| compound | symmetry | theory | vacuum work function [eV] |
|---|---|---|---|
| cubic CCo3In(310) | Pm-3m | DFT-r2SCAN | 4.51 |